formula  space group  case  theory  result
CoCu2SiO5  No. 12  temperature: 300  DFT-HSE06  proportion of heat-carrying phonon scattering due to 4-phonon interactions at 300 K (Peierls-Boltzmann equation, HSE06 hybrid functional) 19.2 %; Λ at κ_cum/κ_L = 0.5 (HSE06 phonon BTE, 300 K) 33.7 nm
Fe5Th  No. 191  -  DFT-r2SCAN  net spin moment 1.93 μ_B/atom